cubic LiCu3TiS4 in P-43m was studied in PBEsol (remark: without LO-TO splitting), where its highest-frequency Γ mode without LO–TO splitting equals 451 cm⁻¹.

monoclinic In4Se5S in Pm (on the lattice of Sc4Se5S) was studied in PBEsol (remark: without LO-TO splitting), where its highest-frequency Γ mode without LO–TO splitting equals 311 cm⁻¹.

Within r²SCAN, cubic GaAg3 in Pm-3m (remark: without LO-TO splitting) is found to have a highest-frequency Γ mode without LO–TO splitting of 160 cm⁻¹.

Within r²SCAN, rhombohedral Ga4Al3NP6 in R3m (remark: without LO-TO splitting) is found to have a highest-frequency Γ mode without LO–TO splitting of 612 cm⁻¹.

Within PBEsol, SrAsH in P21/m (remark: without LO-TO splitting) is found to have a highest-frequency Γ mode without LO–TO splitting of 1866 cm⁻¹.

rhombohedral Ca3Bi2Se6 in R-3m was studied in rVV10 (remark: without LO-TO splitting), where its highest-frequency Γ mode without LO–TO splitting equals 246 cm⁻¹.

trigonal Ga3Al3As2Sb4 in P3m1 was studied in r²SCAN (remark: without LO-TO splitting), where its highest-frequency Γ mode without LO–TO splitting equals 357 cm⁻¹.

tetragonal PdRhIn2 in P4/mmm was studied in PET-OMat-S (machine-learned potential) (remark: without LO-TO splitting), where its highest-frequency Γ mode without LO–TO splitting equals 160 cm⁻¹.

Within PET-MAD-S 1.6 (machine-learned potential), tetragonal Ta2MoAlN2 in P4/nmm (remark: without LO-TO splitting) is found to have a highest-frequency Γ mode without LO–TO splitting of 562 cm⁻¹.

tetragonal AgCuHgSnTe4 in I-4 (at 8 GPa) was studied in LDA (remark: without LO-TO splitting), where its highest-frequency Γ mode without LO–TO splitting equals 239 cm⁻¹.

Ba2ScTaO6 in Fm-3m (on the lattice of Ba2FeTaO6) was studied in HSE06 (remark: without LO-TO splitting), where its highest-frequency Γ mode without LO–TO splitting equals 876 cm⁻¹.

Within PBEsol, rhombohedral In4PAsSb2 in R3m (at 1 GPa) (remark: without LO-TO splitting) is found to have a highest-frequency Γ mode without LO–TO splitting of 297 cm⁻¹.